Computed values

Within PBE0-D3(BJ) on r²SCAN+rVV10 geometries, the reaction Si-N + HBr → Si-Br + H-N of one molecule with one Si-N bond in amorphous Si4O5N2 network (for one typical Si–N bond of length 1.73 Å, Si bound to 2 O and 2 N, departing N bound to 3 Si, Si–N–Si angles of 107° and 129° to this bond) (remark: not checked against measurements; a learned potential made the glass) is found to have a reactant complex energy with respect to the isolated molecule and the empty glass of -0.46 eV.

The reaction Al-N + H2 → Al-H + H-N of one molecule with one Al-N bond in amorphous Al3O3N network (cleavage of one 2.04 Å bond chosen for a low-lying transition state, between an attacked Al bonded to 1 O and 3 N and a leaving N bonded to 4 Al at 107°, 110° and 112° to the cleaved bond) was studied in r²SCAN on r²SCAN+rVV10 geometries (remark: not checked against measurements; a learned potential made the glass; the search is unsure in glasses with a metal), where its reactant complex energy with respect to the isolated molecule and the empty glass equals 0.79 eV.

The reaction Zr-O + CH3OH → Zr-OCH3 + H-O of one molecule with one Zr-O bond in amorphous ZrO2 network (one bond chosen for a low-lying TS, d(Zr–O) = 2.02 Å, ∠Zr–O–Zr = 130° and 132° from this bond, 6 O on the attacked Zr, 3 Zr on the leaving O) was studied in r²SCAN on r²SCAN+rVV10 geometries (remark: not checked against measurements; a learned potential made the glass; other bonds change too; the search is unsure in glasses with a metal), where its reactant complex energy with respect to the isolated molecule and the empty glass equals 0.86 eV.

Within PBE0-D3(BJ) on r²SCAN+rVV10 geometries, the reaction Ti-O + H2S → Ti-SH + H-O of one molecule with one Ti-O bond in amorphous TiO2 network (one bond chosen for a low-lying TS, d(Ti–O) = 1.88 Å, ∠Ti–O–Ti = 94° and 131° from this bond, 6 O on the attacked Ti, 3 Ti on the leaving O) (remark: not checked against measurements; a learned potential made the glass; other bonds change too; the search is unsure in glasses with a metal; includes a lasting rearrangement of the glass) is found to have a reactant complex energy with respect to the isolated molecule and the empty glass of 0.09 eV.